compound	space group	theory	remark	E_mix (ref. Sn2GeSi3N8 and Sn2GeC3N8, both Pm) [meV per atom]
Sn2GeSi2CN8	Pm	PET-OMat-S+D3(BJ) (machine-learned potential)	doubtful: the cell and its end members may not have kept one structure	-2.241